Compound	System	Functional	Remark	Result
a-Al₂O₃/a-In₃GaZn₂O₈ interface with a nearby oxygen vacancy	2.1 Å into the amorphous Al2O3 from interface 2, at a site bonded to 2 Al	HISS	one site in one model; a metastable level in HSE06; the same calculation in HSE06 missed its lab check	transition level above valence band of amorphous In3GaZn2O8 (+1/0) 3.06 eV
O interstitial near the amorphous HfO₂/amorphous In₃GaZn₂O₈ interface	1.8 Å into the amorphous In3GaZn2O8 from interface 1, bonded to 1 Hf + 1 In + 1 O at charge +2, bonded to 2 Hf + 1 Zn at charge -2	r2SCAN meta-GGA	one site in one model; the glass itself may hold the carrier; its depth differs with its charge; the same calculation in HSE06 missed its lab check	transition level above valence band of amorphous In3GaZn2O8 (0/-2) 0.63 eV